Relaxed structures from a DFT study of an ordered monolayer of the phosphonic acid C18H39O3P (R-PO(OH)2 → RPO3H* + H*, R = octadecyl, H* on a surface anion) on bare tetragonal SrTiO3(001), SrO-ended

They can include metastable forms, forms that only their symmetry keeps from distorting, and reference structures, such as a clean host or a free molecule. Many lattices were held, and may come from another functional. Learned potentials proposed many of the starting structures, and made any amorphous part.

A slab (18 C, 39 H, 17 O, 1 P, 6 Sr and 4 Ti atoms), relaxed in rev-vdW-DF2 with the first 10 atoms held:
85
Lattice="5.5023 0 0 0 5.5023 0 0 0 54" pbc="T T F"
O 5.495 0.001 1
O 2.754 2.752 1
Sr 2.751 0.003 1.193
Sr 5.499 2.754 1.193
Ti 5.501 0.002 2.918
Ti 2.749 2.753 2.918
O 4.061 1.313 2.957
O 1.31 1.441 2.95
O 4.188 4.064 2.957
O 1.437 4.192 2.951
O 0.105 5.498 4.944
Sr 2.744 0.011 4.97
O 2.631 2.749 4.956
Sr 0.022 2.769 5.021
O 4.027 1.301 6.758
O 4.157 4.077 6.76
Ti 5.501 0.076 6.884
Ti 2.797 2.825 6.884
O 1.286 1.426 7.079
O 1.44 4.166 7.067
Sr 2.745 0.133 8.842
O 5.168 5.373 8.816
O 3.114 2.619 8.957
Sr 0.094 2.926 9.41
H 0.11 0.325 9.617
H 2.752 3.081 9.769
O 0.943 0.932 10.71
O 2.052 4.204 10.712
O 5.195 4.324 11.531
P 1.021 5.065 11.513
H 2.679 1.744 12.409
H 3.737 0.42 12.945
C 2.809 0.969 13.187
C 1.617 5.501 13.154
H 0.742 0.466 13.643
H 1.828 4.568 13.706
H 4.029 3.37 13.816
C 2.907 1.66 14.548
H 5.022 2.142 14.599
H 1.949 2.187 14.736
C 4.049 2.668 14.672
H 5.093 5.167 15.322
H 2.991 0.902 15.351
C 3.987 3.44 15.992
H 0.588 3.941 16.111
H 3.012 3.966 16.056
C 5.111 4.458 16.17
H 0.667 1.443 16.794
H 3.998 2.726 16.839
H 4.055 0.267 17.526
C 5.028 5.239 17.48
H 1.631 0.216 17.622
C 0.659 0.748 17.655
H 1.732 3.241 18.268
H 5.027 4.533 18.333
C 0.566 1.55 18.952
H 5.101 2.091 18.978
H 2.674 2.011 19.115
C 1.707 2.551 19.133
H 0.545 0.855 19.815
H 2.781 5.048 19.753
C 1.603 3.36 20.426
H 0.637 3.905 20.438
H 3.711 3.815 20.613
C 2.744 4.359 20.619
H 3.818 1.349 21.25
H 1.569 2.669 21.29
H 1.662 0.212 21.91
C 2.627 5.168 21.91
H 4.732 0.115 22.123
C 3.768 0.661 22.117
H 4.849 3.149 22.751
H 2.582 4.476 22.773
C 3.64 1.477 23.404
H 2.681 2.032 23.389
H 0.246 1.909 23.631
C 4.789 2.462 23.617
H 3.579 0.79 24.271
H 0.4 4.957 24.259
C 4.662 3.281 24.903
H 3.707 3.837 24.885
C 0.318 4.257 25.107
H 1.278 3.719 25.184
H 4.597 2.591 25.766
H 0.194 4.854 26.024

A slab (18 C, 39 H, 17 O, 1 P, 6 Sr and 4 Ti atoms), relaxed in rev-vdW-DF2 with the first 10 atoms held:
85
Lattice="5.5023 0 0 0 5.5023 0 0 0 54" pbc="T T F"
O 5.495 0.001 1
O 2.754 2.752 1
Sr 2.751 0.003 1.193
Sr 5.499 2.754 1.193
Ti 5.501 0.002 2.918
Ti 2.749 2.753 2.918
O 4.061 1.313 2.957
O 1.31 1.441 2.95
O 4.188 4.064 2.957
O 1.437 4.192 2.951
O 2.776 2.787 4.929
Sr 2.756 0.001 4.974
Sr 0.003 2.758 4.976
O 5.459 5.465 4.953
Ti 0.003 0.022 6.838
O 1.42 1.302 6.836
O 4.205 1.437 6.93
O 1.294 4.082 6.936
Ti 2.75 2.765 7.014
O 4.075 4.222 7.049
Sr 2.71 0.044 8.841
O 2.657 2.643 8.84
Sr 0.029 2.764 8.854
O 0.208 0.17 9.023
H 5.199 5.405 9.834
O 3.902 4.754 10.81
O 0.131 2.971 11.375
H 2.298 2.876 11.758
P 4.373 3.703 11.822
O 3.205 2.612 12.047
H 0.139 0.724 12.651
C 4.586 4.49 13.43
H 1.194 4.997 13.377
C 0.223 0.012 13.491
H 3.623 4.988 13.648
H 1.329 2.492 14.115
H 4.718 3.697 14.188
C 0.194 0.785 14.812
H 2.304 1.266 14.919
H 4.726 1.317 14.886
C 1.331 1.793 14.971
H 2.372 4.294 15.605
H 0.212 0.072 15.66
C 1.245 2.577 16.281
H 0.27 3.104 16.329
H 3.347 3.069 16.424
C 2.371 3.593 16.462
H 3.426 0.587 17.081
H 1.245 1.871 17.135
C 2.273 4.388 17.764
H 1.301 4.921 17.793
H 4.377 4.863 17.926
C 3.406 5.397 17.946
H 4.465 2.396 18.56
H 2.259 3.689 18.623
C 3.3 0.702 19.239
H 2.331 1.24 19.255
H 5.406 1.168 19.414
C 4.437 1.707 19.426
H 0.001 4.206 20.046
H 3.274 0.01 20.104
C 4.325 2.517 20.717
H 3.358 3.06 20.725
H 0.929 2.975 20.91
C 5.465 3.518 20.912
H 1.033 0.51 21.543
H 4.29 1.827 21.583
C 5.344 4.329 22.202
H 4.379 4.875 22.2
H 1.947 4.778 22.415
C 0.983 5.324 22.409
H 2.064 2.31 23.044
H 5.297 3.638 23.066
C 0.854 0.637 23.696
H 5.397 1.191 23.683
H 2.963 1.069 23.925
C 2.003 1.623 23.91
H 3.121 4.115 24.557
H 0.795 5.451 24.563
C 1.875 2.44 25.196
H 0.921 2.999 25.176
C 3.036 3.413 25.403
H 3.994 2.872 25.481
H 1.807 1.751 26.058
H 2.911 4.009 26.321

A slab (36 C, 78 H, 48 O, 2 P, 18 Sr and 12 Ti atoms), relaxed in rev-vdW-DF2 with the first 30 atoms held:
194
Lattice="-5.5023 11.0046 0 -5.5023 -5.5023 0 0 0 54" pbc="T T F"
O -5.509 0.001 1
O -0.007 0.001 1
O -8.251 2.752 1
O -2.748 2.752 1
O -5.509 5.503 1
O -8.251 8.255 1
Sr -5.506 -2.748 1.193
Sr -8.254 0.002 1.193
Sr -2.751 0.002 1.193
Sr -5.506 2.754 1.193
Sr -8.254 5.505 1.193
Sr -5.506 8.256 1.193
Ti -2.753 -2.749 2.918
Ti -5.504 0.002 2.918
Ti -0.002 0.002 2.918
Ti -8.255 2.753 2.918
Ti -2.753 2.753 2.918
Ti -5.504 5.505 2.918
O -4.192 -4.062 2.95
O -6.817 -1.438 2.957
O -4.065 -1.311 2.951
O -6.943 1.313 2.957
O -1.441 1.313 2.957
O -4.192 1.441 2.95
O -6.817 4.064 2.957
O -9.568 4.192 2.951
O -4.065 4.192 2.951
O -6.943 6.816 2.957
O -4.192 6.943 2.95
O -6.817 9.567 2.957
O -5.575 -0.037 4.906
O -2.843 2.941 4.926
O -10.813 5.42 4.927
O -8.306 8.177 4.904
Sr -5.434 -2.682 4.955
Sr -2.822 -0.069 4.964
Sr -8.19 0.01 5.011
Sr -5.515 2.727 4.975
O -8.283 2.8 5.024
O -5.449 5.478 5.026
Sr -8.247 5.569 5.01
Sr -5.532 8.242 4.973
O -1.391 1.364 6.474
O -4.223 1.468 6.714
O -6.795 9.533 6.698
O -4.135 -1.38 6.799
Ti -0.051 0.068 6.815
Ti -2.686 2.711 6.813
O -6.945 1.311 6.95
Ti -8.236 2.784 6.925
Ti -5.477 5.522 6.931
O -6.954 6.813 6.937
Ti -2.719 -2.659 7.02
Ti -5.412 0.037 7.016
O -6.797 4.07 7.036
O -4.185 6.962 7.042
O -4.226 -4.106 7.119
O -6.862 -1.458 7.096
O -9.548 4.178 7.195
O -4.08 4.21 7.207
O -0.623 -0.047 8.718
O -2.739 2.138 8.714
O -2.705 -2.56 8.881
Sr -8.113 0.009 8.887
O -5.318 0.038 8.88
Sr -5.344 2.643 8.882
Sr -8.261 5.65 8.889
Sr -5.592 8.406 8.866
Sr -5.349 -2.574 8.972
O -7.944 2.525 9.134
O -5.755 5.832 9.113
H -5.542 -5.109 9.398
H -2.355 2.731 9.416
H -5.288 5.347 9.837
H -8.422 2.994 9.86
Sr -2.781 -0.035 9.953
O -4.634 -4.456 10.558
O -7.26 -1.833 10.606
O -9.606 4.107 10.62
O -4.196 4.208 10.585
O -3.478 1.901 11.398
P -3.114 3.386 11.36
P -10.379 5.229 11.391
O -0.855 -0.607 11.553
H -7.924 6.521 11.909
H -5.734 -0.769 12.538
H -7.526 4.886 12.487
C -8.044 5.825 12.763
H -5.737 7.299 12.802
C -2.961 4.042 13.032
H -3.051 5.14 12.972
C -9.541 5.541 12.967
H -1.333 2.644 13.413
H -10.043 6.418 13.414
H -5.367 5.73 13.536
C -6.028 -0.85 13.602
H -3.28 0.028 13.564
H -3.851 3.673 13.572
H -9.705 4.689 13.649
H -8.933 2.491 13.706
C -5.863 6.701 13.728
C -7.167 -1.861 13.756
H -6.395 0.154 13.895
C -7.353 6.459 13.971
H -4.385 -2.167 14.114
H -7.85 7.42 14.206
C -4.826 -1.216 14.474
C -3.734 -0.148 14.558
H -6.723 3.431 14.632
H -1.063 0.677 14.722
H -8.707 1.029 14.671
C -9.15 2.042 14.696
H -1.882 3.53 14.832
H -4.192 0.818 14.852
H -7.487 5.816 14.862
C -5.162 7.424 14.88
H -5.603 8.434 14.989
H -2.193 -1.486 15.277
H -5.19 -1.427 15.499
C -2.647 -0.519 15.569
H -6.51 1.943 15.561
C -6.945 2.961 15.611
H -4.555 4.391 15.552
C -1.546 0.53 15.706
C -8.461 2.857 15.79
H -8.895 3.875 15.822
H -5.372 6.896 15.831
H -4.375 -4.172 15.887
H -2.003 1.505 15.969
H -7.821 -0.247 16.449
H -4.291 2.879 16.43
C -4.743 3.888 16.52
H -5.544 10.198 16.51
H -3.115 -0.692 16.558
C -6.252 3.75 16.724
C -0.488 0.178 16.752
H -8.683 2.404 16.777
H -6.703 4.76 16.796
C -4.877 -4.282 16.867
H -7.69 7.461 17.02
H -5.323 -3.292 17.087
H -5.581 0.609 17.342
H -2.091 3.752 17.352
C -2.522 4.771 17.424
C -4.034 4.665 17.63
H -0.976 0.049 17.737
H -6.451 3.261 17.698
H -8.92 5.382 17.739
H -4.467 5.682 17.698
C -9.335 6.39 17.934
C -8.191 7.402 18.006
H -5.488 8.076 18.143
H -3.102 -2.592 18.193
H -5.36 -0.878 18.275
C -5.792 0.142 18.324
H -3.367 1.518 18.25
C -7.306 0.045 18.528
H -7.731 1.066 18.59
H -4.239 4.182 18.606
H -6.767 6.047 18.911
H -9.828 6.325 18.923
C -7.157 7.069 19.082
C -5.987 8.051 19.132
H -6.639 -3.052 19.178
H -3.125 0.057 19.217
C -3.58 1.067 19.24
H -8.799 3.213 19.234
H -6.374 9.076 19.295
C -5.092 0.939 19.426
H -7.513 -0.431 19.507
H -5.538 1.951 19.479
H -4.572 6.695 20.054
H -7.654 7.038 20.071
H -0.916 1.02 20.21
C -1.393 2.013 20.157
C -9.281 3.2 20.232
C -4.953 7.723 20.21
C -2.908 1.902 20.331
H -3.357 2.913 20.342
H -6.597 3.895 20.301
H -5.301 0.465 20.405
H -9.665 4.227 20.388
H -6.441 -2.856 20.936
H -7.837 1.864 21.136
H -5.446 7.718 21.202
H -3.136 1.46 21.319
C -8.229 2.887 21.296
C -7.067 3.881 21.302
H -7.461 4.901 21.461
H -5.586 2.562 22.211
H -8.708 2.878 22.294
H -5.178 4.29 22.329
C -6.01 3.568 22.361
H -6.444 3.599 23.373

A slab (36 C, 78 H, 48 O, 2 P, 18 Sr and 12 Ti atoms), relaxed in rev-vdW-DF2 with the first 30 atoms held:
194
Lattice="-5.5023 11.0046 0 -5.5023 -5.5023 0 0 0 54" pbc="T T F"
O -5.509 0.001 1
O -0.007 0.001 1
O -8.251 2.752 1
O -2.748 2.752 1
O -5.509 5.503 1
O -8.251 8.255 1
Sr -5.506 -2.748 1.193
Sr -8.254 0.002 1.193
Sr -2.751 0.002 1.193
Sr -5.506 2.754 1.193
Sr -8.254 5.505 1.193
Sr -5.506 8.256 1.193
Ti -2.753 -2.749 2.918
Ti -5.504 0.002 2.918
Ti -0.002 0.002 2.918
Ti -8.255 2.753 2.918
Ti -2.753 2.753 2.918
Ti -5.504 5.505 2.918
O -4.192 -4.062 2.95
O -6.817 -1.438 2.957
O -4.065 -1.311 2.951
O -6.943 1.313 2.957
O -1.441 1.313 2.957
O -4.192 1.441 2.95
O -6.817 4.064 2.957
O -9.568 4.192 2.951
O -4.065 4.192 2.951
O -6.943 6.816 2.957
O -4.192 6.943 2.95
O -6.817 9.567 2.957
O -5.542 -0.03 4.896
O -2.824 2.877 4.884
O -10.82 5.409 4.931
Sr -5.534 -2.65 4.951
Sr -8.174 -0.053 5.016
Sr -2.839 0.044 4.971
Sr -5.47 2.724 4.975
O -8.292 2.796 5.007
Sr -8.233 5.505 5.003
O -5.466 5.507 5.027
O -8.326 8.147 4.966
Sr -5.484 8.255 4.999
O -1.348 1.38 6.505
O -4.224 1.46 6.719
O -4.136 -1.397 6.841
Ti -0.047 0.082 6.819
O -6.845 9.539 6.757
Ti -2.758 -2.697 6.854
O -6.933 1.34 6.928
Ti -8.214 2.752 6.897
Ti -5.465 5.519 6.936
O -6.867 -1.387 7.009
Ti -5.417 0.031 7.025
Ti -2.706 2.701 6.96
O -6.831 4.102 7.005
O -6.956 6.846 6.979
O -4.17 6.948 7.045
O -9.578 4.141 7.147
O -4.185 -4.122 7.175
O -4.11 4.205 7.191
O -0.568 -0.032 8.736
O -2.63 2.273 8.685
Sr -8.223 5.472 8.805
Sr -5.585 8.403 8.842
Sr -8.079 0.004 8.908
O -5.346 0.071 8.878
Sr -5.637 -2.574 8.997
Sr -5.271 2.646 8.971
O -2.676 -2.469 9.117
O -7.917 2.574 9.143
O -5.763 5.825 9.093
H -5.422 -5.103 9.351
H -5.253 5.364 9.809
H -8.553 7.947 9.811
Sr -2.749 0.121 9.927
H -8.414 2.972 9.897
O -4.426 -4.383 10.468
O -9.642 4.138 10.642
O -4.135 4.325 10.551
O -7.181 -1.681 10.726
O -3.509 2 11.301
P -3.066 3.472 11.328
P -10.295 5.36 11.371
O -0.79 -0.298 11.567
H -7.745 6.485 11.836
H -5.834 -0.661 12.589
H -7.434 4.891 12.552
C -7.921 5.867 12.74
H -5.597 7.334 12.737
C -9.43 5.668 12.931
C -3.024 4.033 13.049
H -3.172 5.127 13.049
H -9.891 6.581 13.35
H -1.351 2.692 13.434
H -3.9 3.583 13.547
H -3.353 0.08 13.552
H -9.648 4.846 13.634
H -5.26 5.803 13.559
C -6.108 -0.784 13.653
H -8.827 2.623 13.662
C -5.749 6.786 13.69
C -7.222 -1.829 13.785
C -7.244 6.572 13.916
H -6.493 0.2 13.988
H -4.458 -2.106 14.117
H -7.738 7.55 14.077
C -4.887 -1.155 14.495
C -3.785 -0.095 14.557
H -8.61 1.167 14.639
H -6.625 3.555 14.611
H -1.085 0.689 14.662
C -9.056 2.179 14.652
H -7.403 5.99 14.843
C -5.069 7.56 14.82
H -4.226 0.875 14.862
H -1.943 3.544 14.858
H -5.517 8.57 14.882
H -2.243 -1.452 15.246
H -5.223 -1.373 15.527
C -2.676 -0.477 15.542
H -4.461 4.492 15.544
H -6.433 2.079 15.563
C -6.864 3.099 15.593
C -1.558 0.558 15.654
H -4.383 -4.141 15.825
C -8.382 3.003 15.75
H -8.815 4.022 15.766
H -5.289 7.068 15.788
H -2 1.541 15.91
H -7.741 -0.15 16.435
H -3.125 -0.64 16.542
H -4.231 2.998 16.458
C -4.67 4.014 16.52
H -5.551 10.226 16.452
C -0.494 0.206 16.695
H -8.622 2.559 16.738
C -6.183 3.9 16.704
C -4.884 -4.252 16.806
H -6.623 4.915 16.751
H -5.332 -3.262 17.023
H -7.702 7.526 16.982
H -5.495 0.69 17.31
H -2.032 3.864 17.366
C -2.45 4.889 17.419
C -3.964 4.804 17.621
H -0.977 0.079 17.682
H -6.403 3.429 17.683
H -8.91 5.428 17.675
H -4.386 5.828 17.667
C -9.342 6.428 17.875
C -8.213 7.456 17.962
H -3.14 -2.544 18.148
H -5.525 8.155 18.111
H -3.252 1.571 18.215
H -5.294 -0.782 18.27
C -5.711 0.244 18.301
C -7.225 0.172 18.508
H -7.635 1.2 18.553
H -4.179 4.343 18.605
H -6.79 6.113 18.883
H -9.839 6.347 18.86
C -7.185 7.133 19.048
C -6.018 8.12 19.102
H -6.511 -3.024 19.154
H -3.051 0.121 19.206
C -3.483 1.141 19.209
H -8.836 3.28 19.179
H -6.407 9.142 19.277
C -4.999 1.05 19.387
H -5.421 2.073 19.414
H -7.438 -0.285 19.495
H -4.596 6.757 20.002
H -7.69 7.105 20.033
C -1.284 2.054 20.134
H -0.83 1.051 20.197
C -9.303 3.261 20.184
H -6.618 3.941 20.195
C -4.975 7.784 20.17
C -2.802 1.978 20.294
H -3.229 2.998 20.284
H -5.223 0.604 20.375
H -9.684 4.287 20.353
H -6.324 -2.821 20.912
H -7.847 1.919 21.062
C -8.232 2.944 21.228
C -7.066 3.934 21.207
H -5.458 7.772 21.167
H -3.049 1.556 21.286
H -7.455 4.956 21.367
H -5.566 2.619 22.093
H -8.691 2.938 22.236
C -5.986 3.627 22.243
H -5.154 4.348 22.185
H -6.396 3.668 23.266

A slab (36 C, 78 H, 48 O, 2 P, 18 Sr and 12 Ti atoms), relaxed in rev-vdW-DF2 with the first 30 atoms held:
194
Lattice="-5.5023 11.0046 0 -5.5023 -5.5023 0 0 0 54" pbc="T T F"
O -5.509 0.001 1
O -0.007 0.001 1
O -8.251 2.752 1
O -2.748 2.752 1
O -5.509 5.503 1
O -8.251 8.255 1
Sr -5.506 -2.748 1.193
Sr -8.254 0.002 1.193
Sr -2.751 0.002 1.193
Sr -5.506 2.754 1.193
Sr -8.254 5.505 1.193
Sr -5.506 8.256 1.193
Ti -2.753 -2.749 2.918
Ti -5.504 0.002 2.918
Ti -0.002 0.002 2.918
Ti -8.255 2.753 2.918
Ti -2.753 2.753 2.918
Ti -5.504 5.505 2.918
O -4.192 -4.062 2.95
O -6.817 -1.438 2.957
O -4.065 -1.311 2.951
O -6.943 1.313 2.957
O -1.441 1.313 2.957
O -4.192 1.441 2.95
O -6.817 4.064 2.957
O -9.568 4.192 2.951
O -4.065 4.192 2.951
O -6.943 6.816 2.957
O -4.192 6.943 2.95
O -6.817 9.567 2.957
O -2.813 -2.746 4.889
O -5.506 0.007 4.93
O -5.476 5.406 4.925
Sr -5.479 -2.714 4.972
Sr -8.238 -0.012 4.973
Sr -2.837 -0.042 4.979
Sr -5.503 2.746 4.977
O -2.775 2.739 4.995
O -8.256 2.838 4.971
O -10.943 5.525 4.977
Sr -8.205 5.546 4.996
Sr -5.523 8.245 4.96
O -6.753 6.991 6.741
O -1.514 -1.188 6.832
O -3.944 6.73 6.833
O -4.296 -1.513 6.929
Ti -0.007 -0.006 6.867
O -6.761 1.536 6.887
Ti -2.74 2.692 6.881
Ti -8.295 2.754 6.854
Ti -8.256 8.248 6.924
O -7.062 -1.241 6.961
Ti -5.56 -0.022 7.037
O -3.971 1.237 7.005
O -1.189 1.55 6.973
O -9.797 3.96 7.017
Ti -5.512 5.524 6.985
O -9.503 6.703 7.039
O -4.23 3.951 7.099
O -7.026 4.227 7.092
O -8.084 8.287 8.702
Sr -5.574 2.685 8.786
O -5.482 5.783 8.788
Sr -5.396 -2.696 8.944
O -5.591 0.036 8.893
Sr -2.906 5.425 8.884
Sr -2.823 -0.161 8.986
Sr -8.048 5.696 9.029
Sr -5.593 8.249 8.965
O -0.246 -0.185 9.085
O -8.43 2.463 9.094
O -2.492 2.54 9.143
H -5.275 -5.261 9.838
H -8.031 2.941 9.858
H -3.003 2.882 9.913
O -4.11 -4.11 10.657
O -4.255 3.979 10.703
O -6.812 4.084 10.652
O -3.516 -1.644 10.964
O -7.165 7.491 11.082
P -3.149 -3.086 11.36
P -5.534 4.365 11.475
H -6.455 1.736 11.709
H -6.236 6.512 11.668
O -5.464 5.858 11.973
H -4.818 1.405 12.311
H -7.258 -0.525 12.461
C -5.797 1.836 12.595
H -9.85 5.029 12.647
C -5.641 3.325 12.948
C -3.414 -3.217 13.147
H -5.683 -0.933 13.163
H -4.45 -2.885 13.334
H -2.576 2.635 13.34
C -6.653 -0.448 13.388
H -6.527 3.677 13.508
H -7.698 6.017 13.46
H -2.755 -2.446 13.587
H -4.761 3.504 13.589
C -6.424 1.025 13.728
C -9.755 5.372 13.694
H -5.129 8.121 13.689
C -8.655 6.434 13.82
H -5.231 -5.187 13.961
H -7.393 1.488 13.995
H -6.556 -3.162 14.187
H -3.464 0.397 14.34
C -2.048 2.815 14.297
H -8.486 3.746 14.341
C -7.376 -1.185 14.517
H -5.79 1.099 14.632
C -9.458 4.195 14.627
H -2.868 4.784 14.663
C -5.005 8.587 14.686
H -5.724 5.884 14.833
H -8.506 6.623 14.898
H -5.991 9.02 14.95
H -1.953 0.165 15.222
H -4.421 -1.718 15.328
C -2.956 0.629 15.297
C -2.805 2.143 15.444
H -6.826 -1.023 15.466
H -3.809 2.603 15.541
H -3.625 7.113 15.467
H -9.307 4.59 15.651
C -4.625 7.518 15.716
C -5.62 6.365 15.824
H -6.306 3.662 15.971
H -6.62 6.771 16.074
H -2.913 -2.002 16.199
H -5.334 -3.899 16.253
C -3.908 -1.522 16.288
H -2.285 2.365 16.398
C -3.727 -0.014 16.453
H -4.722 0.466 16.544
H -4.229 4.916 16.642
H -4.512 7.999 16.708
C -5.236 5.317 16.87
C -6.235 4.163 16.957
H -6.946 1.468 17.107
C -4.843 -3.7 17.226
H -0.704 -0.621 17.173
H -7.246 4.569 17.156
H -9.338 6.849 17.154
C -4.694 -2.189 17.416
H -3.204 0.199 17.406
H -5.699 -1.727 17.486
H -4.879 2.719 17.831
H -5.148 5.802 17.861
C -5.891 3.124 18.024
C -6.894 1.972 18.093
H -10.23 4.657 18.118
H -7.139 8.19 18.092
C -5.743 10.601 18.156
C -5.629 -4.391 18.339
H -7.66 -0.695 18.274
H -7.908 2.382 18.272
H -4.199 -1.984 18.386
H -1.142 1.55 18.397
H -5.558 0.524 18.983
H -5.834 3.618 19.014
H -8.101 5.98 19.009
H -5.689 7.939 19.071
C -6.694 8.404 19.084
C -6.565 0.942 19.173
H -5.15 -4.176 19.315
H -2.057 -0.632 19.307
C -7.579 -0.197 19.261
C -6.551 9.917 19.26
H -2.902 2.673 19.428
H -3.081 5.726 19.463
C -7.671 6.229 19.993
H -6.252 -1.684 20.108
H -6.687 5.737 20.054
H -3.045 -2.801 20.18
H -6.501 1.451 20.154
C -7.542 7.742 20.172
H -6.078 10.128 20.24
C -7.244 -1.241 20.327
C -2.787 3.15 20.422
H -3.623 0.517 20.511
H -3.773 3.596 20.653
H -8.317 5.78 20.765
H -1.474 1.629 21.228
H -7.101 7.963 21.161
H -7.145 -0.743 21.311
C -3.516 0.966 21.516
C -2.462 2.073 21.457
H -4.5 1.414 21.747
H -2.226 -0.601 22.314
H -3.963 -0.919 22.531
C -3.196 -0.127 22.533
H -2.363 2.54 22.456
H -3.142 0.285 23.554

A slab (36 C, 78 H, 48 O, 2 P, 18 Sr and 12 Ti atoms), relaxed in rev-vdW-DF2 with the first 30 atoms held:
194
Lattice="-5.5023 11.0046 0 -5.5023 -5.5023 0 0 0 54" pbc="T T F"
O -5.509 0.001 1
O -0.007 0.001 1
O -8.251 2.752 1
O -2.748 2.752 1
O -5.509 5.503 1
O -8.251 8.255 1
Sr -5.506 -2.748 1.193
Sr -8.254 0.002 1.193
Sr -2.751 0.002 1.193
Sr -5.506 2.754 1.193
Sr -8.254 5.505 1.193
Sr -5.506 8.256 1.193
Ti -2.753 -2.749 2.918
Ti -5.504 0.002 2.918
Ti -0.002 0.002 2.918
Ti -8.255 2.753 2.918
Ti -2.753 2.753 2.918
Ti -5.504 5.505 2.918
O -4.192 -4.062 2.95
O -6.817 -1.438 2.957
O -4.065 -1.311 2.951
O -6.943 1.313 2.957
O -1.441 1.313 2.957
O -4.192 1.441 2.95
O -6.817 4.064 2.957
O -9.568 4.192 2.951
O -4.065 4.192 2.951
O -6.943 6.816 2.957
O -4.192 6.943 2.95
O -6.817 9.567 2.957
Sr -5.443 -2.689 4.929
O -5.527 0.017 4.904
O -2.884 2.878 4.945
O -10.834 5.451 4.918
O -8.311 8.162 4.897
Sr -8.191 -0.006 5
Sr -2.819 -0.04 4.981
Sr -5.496 2.704 5.002
O -8.28 2.811 5.007
O -5.456 5.435 5.027
Sr -8.244 5.572 5.005
Sr -5.542 8.24 4.978
O -1.332 1.433 6.548
O -6.857 9.591 6.65
O -4.194 -1.447 6.796
Ti -0.04 0.046 6.808
O -6.942 -1.34 6.912
O -6.878 1.405 6.94
O -4.131 1.385 6.868
Ti -2.702 2.709 6.855
Ti -8.266 2.785 6.894
Ti -5.491 5.498 6.934
O -6.879 6.869 6.928
Ti -2.711 -2.666 7.009
Ti -5.449 -0.007 7.002
O -4.113 6.872 6.973
O -9.631 4.114 7.145
O -6.891 4.15 7.06
O -9.654 6.824 7.118
O -4.156 4.101 7.246
O -0.621 -0.083 8.696
Sr -5.382 -2.653 8.836
Sr -8.206 0.048 8.81
O -2.366 2.361 8.841
O -2.684 -2.562 8.857
O -5.463 -0.085 8.865
Sr -5.522 2.56 8.885
Sr -8.234 5.643 8.909
Sr -5.591 8.391 8.893
O -8.069 2.537 9.089
O -5.627 5.834 9.098
H -5.559 -5.124 9.375
H -2.6 2.963 9.612
Sr -2.829 0.045 9.834
H -8.477 3.01 9.854
H -5.481 5.231 9.889
O -4.666 -4.395 10.53
O -9.686 4.162 10.58
O -2.906 4.089 10.75
O -4.092 1.852 11.013
O -5.426 3.987 11.04
P -10.435 5.294 11.366
O -0.924 -0.489 11.527
P -4.083 3.341 11.455
H -7.611 5.361 11.959
H -8.165 7.033 12.255
H -6.848 -0.826 12.733
C -8.12 6.018 12.693
H -2.013 2.175 12.857
C -9.552 5.513 12.93
H -5.398 6.129 12.862
H -5.03 -2.456 13.016
C -3.781 3.405 13.23
H -9.543 4.534 13.439
H -5.991 7.712 13.396
H -4.287 -0.117 13.621
C -2.352 2.942 13.579
H -3.96 4.431 13.588
H -10.12 6.213 13.566
C -6.829 -1.427 13.66
H -4.543 2.761 13.698
C -5.877 6.655 13.711
H -8.607 1.172 13.838
C -5.417 -1.954 13.927
H -2.573 -1.913 13.909
C -7.258 6.044 13.955
H -7.137 5.008 14.326
C -4.424 -0.892 14.403
H -7.122 -0.75 14.485
H -9.163 2.728 14.456
H -2.372 2.438 14.56
H -5.475 -2.741 14.706
H -1.929 0.35 14.738
C -9.077 1.656 14.717
C -3.069 -1.48 14.8
H -6.302 1.631 14.836
H -7.779 6.605 14.754
C -4.971 6.579 14.94
H -5.785 9.505 15.04
H -4.858 -0.373 15.28
H -4.878 5.52 15.256
H -3.24 -2.32 15.504
C -2.132 -0.467 15.455
H -6.87 3.178 15.475
C -6.771 2.103 15.722
H -4 2.06 15.831
H -5.453 7.102 15.788
H -5.25 -4.676 15.933
C -8.161 1.506 15.931
C -6.306 9.941 15.914
H -9.017 4.525 16.061
H -8.064 0.431 16.182
H -2.644 -0.007 16.324
H -4.567 3.62 16.436
C -10.894 5.454 16.599
H -6.5 9.099 16.608
C -4.462 2.551 16.707
H -8.637 1.98 16.811
H -1.679 2.566 16.763
C -5.848 1.949 16.931
C -9.525 4.888 16.975
H -6.742 5.024 17.055
H -8.522 6.804 17.063
H -5.743 0.872 17.174
H -2.262 4.112 17.393
H -0.39 0.339 17.507
H -9.661 3.999 17.622
H -4.851 -2.48 17.709
C -2.141 3.042 17.65
C -8.62 5.893 17.687
H -6.319 2.418 17.816
C -3.518 2.424 17.901
C -7.228 5.345 17.997
H -4.445 5.474 18.091
H -6.227 7.259 18.097
H -3.393 1.353 18.153
H -5.42 -0.922 18.322
C -5.311 -1.991 18.59
H -7.327 4.432 18.617
H -9.105 6.219 18.627
H -2.519 -2.007 18.675
C -6.324 6.345 18.716
C -6.694 -2.591 18.841
H -3.976 2.896 18.791
C -4.93 5.802 19.03
H -7.649 0.461 19.105
H -1.082 1.841 19.099
H -3.946 7.726 19.103
H -3.098 -0.445 19.266
C -2.988 -1.51 19.546
H -5.7 9.508 19.611
H -7.149 -2.108 19.727
H -5.023 4.896 19.661
H -6.812 6.666 19.657
C -4.031 6.82 19.734
C -4.371 -2.113 19.79
C -8.131 0.795 20.044
H -4.262 -3.18 20.065
H -5.328 0.986 20.094
H -7.171 2.729 20.082
H -0.735 0.059 20.285
C -6.171 9.982 20.488
H -4.835 -1.62 20.666
C -7.237 1.832 20.726
H -2.703 5.399 20.686
H -4.516 7.151 20.673
C -2.054 -1.614 20.753
C -5.831 1.31 21.02
H -7.458 8.328 21.044
H -5.495 9.844 21.346
H -5.199 2.081 21.49
H -2.519 -1.103 21.616
H -5.866 0.443 21.7
H -7.717 2.166 21.664
